DFT results

formula & symmetry & theory & remark & ΔE$_{mix}$ vs. Fm$\bar{3}$m Rh and Fm$\bar{3}$m Pt [meV atom⁻¹] \\
\hline
Pt$_{3}$Rh$_{5}$ & I4/mmm, tetragonal & DFT-r2SCAN & doubtful & -20.27 \\